First-principles data

r2SCAN ΔSCF on r2SCAN+rVV10 geometries gives a surface Ta atom (bonded to 10 Ta, and to Ge of the adsorbate; 0.1 Å above the adsorbate-free surface's top heavy atom) beside reacted GeH4 (split into GeH (on Ta) and 3 × H (on Ta)) on clean (110) surface of tantalum (coverage = 0.81/nm2) (remark: its lab check passed, but had no case like this; other products may be lower) a Ta 4f7/2 core-level binding energy relative to EF (calibrated against one experimental peak) of 22.08 eV, a ΔBE(Ta 4f7/2) vs. the substrate peak of 0.51 eV, a ΔBE_initial(Ta 4f7/2) vs. substrate peak of 0.65 eV and a final-state (screening) contribution to the Ta 4f7/2 binding energy shift from the substrate line of -0.14 eV.
RPBE ΔSCF on r2SCAN+rVV10 geometries gives a surface Ta atom (bonded to 5 N, and to C of the adsorbate; 0.6 Å below the adsorbate-free surface's top heavy atom) beside intact adsorbed CF3COOH on distorted form of the adsorbate-free c-TaN(100) surface (coverage = 0.65/nm2) (remark: its lab check passed, but had no case like this; the thin slab distorts; the surface is metastable, as it has a lower form; the slab is probably too thin, so it may be 0.4 eV off; its calibration, in a metal, may not carry over) a Ta 4f7/2 core-level binding energy relative to EF (calibrated against one experimental peak) of 23.42 eV.